Crystal	Space group	Method	Excess enthalpy over a mechanical mixture of Cmc21 Na₂S₃ and Cmc21 Na₂Se₃ [meV/atom]
ordered Na₂Se₀.₅S₂.₅	Cm, monoclinic	PBEsol	-1.766
Na₂Se₂S	Cmc2₁, orthorhombic	r2SCAN	27.05